Calculated properties

r2SCAN run on O interstitial defect near the SiO2–GaN(1-100) interface, 0.5 Å into the amorphous SiO2 from interface 1, bonded to 2 Si at charge 0 (remark: one site in one model; shallow levels aren't counted; the defect moves or rebonds away from this site) finished: equilibrium defect charge state across the full band gap of GaN = 0.00 e